First-principles data

According to transition-state theory on optB88-vdW//r²SCAN+rVV10, tetrakis(dimethylamido)hafnium adsorbed on tungsten (110) surface with an ordered (2×1) oxygen adlayer in three-fold hollows at half-monolayer coverage (1.13 nm² supercell, gas pressure 10 Pa) (remark: not checked against measurements; the adsorbed molecule has a nearly broken bond) has a log10 θ_eq of the intact molecule at 250 °C, neglecting reactions of 0.0. At the HSE06 on r²SCAN geometries level, an In atom (bonded to 6 O; 3.48 Å from the defect) at an O vacancy (charge +2; the missing O was bonded to 1 In, 1 Ga and 1 Zn; nearest metals Ga at 2.1 Å, In at 2.5 Å, Zn at 2.5 Å, In at 3.3 Å and Ga at 3.4 Å) in a-InGaZnO4 at a low density of 4.75 g/cm³ (remark: such values missed their lab check, which had only other elements; a learned potential made the glass) shows a ¹¹⁵In NQCC (C_Q) of -149 MHz.